Simulation summary

IrCoGe2 [Fm-3m], (110) surface, 6.3 Å film by optB86b-vdW+SOC (remark: doubtful) => vacuum work function 4.87 eV
IrCs2ClBr5(100) [#107], 7.4 Å film by PBEsol => vacuum work function 5.82 eV
RhTi7(100) [#71], 7.7 Å film by PBEsol => vacuum work function 3.53 eV
YbAuIn2 [Cmcm], (001) surface, 3.8 Å film by r2SCAN => vacuum work function 3.95 eV
PtTiSi2(100) [#31], 10.0 Å film by r²SCAN+SOC => vacuum work function 4.37 eV
Pt2Nb3Ta3(10-10) [#155], 6.3 Å film by HSE06 => vacuum work function 4.02 eV
AlZnY2(110) [#225], 12.6 Å film by vdW-DF-C09 => vacuum work function 3.15 eV
Fe2Ni5 [C2/c], (100) surface, 10.9 Å film by r2SCAN => vacuum work function 4.20 eV
AgHfGe2(100) [#129], 9.6 Å film by r²SCAN+SOC => vacuum work function 4.53 eV
CuRh5(110) [#123], 5.7 Å film by r²SCAN+rVV10+SOC => vacuum work function 5.00 eV
TaW2Mo2 [R-3m], (0001) surface, 13.7 Å film by PBEsol => vacuum work function 4.11 eV
Pt4MoW(110) [#123], 5.8 Å film by SCAN+rVV10 => vacuum work function 5.38 eV
YAu6Al [C2/m], (010) surface, 8.6 Å film by HSE06 => vacuum work function 4.59 eV
BiSb2Te4 [#166], two-dimensional structure, 1 layer by r2SCAN => vacuum work function 4.28 eV
Ti4SiC2Sb(11-20) [#187], 6.2 Å film by optPBE-vdW => vacuum work function 3.84 eV
NbLaSi3(11-20) [#194], 6.2 Å film by r2SCAN => vacuum work function 4.50 eV